Calculated properties

* SrMg5N2Sb2 in I4/mmm, tetragonal: PET-OMat-S+D3(BJ) (machine-learned potential) (remark: doubtful: the cell and its end members may not have kept one structure) mixing enthalpy with respect to Pm-3m Sr3NSb and Pm-3m Mg3NSb 67.31 meV atom⁻¹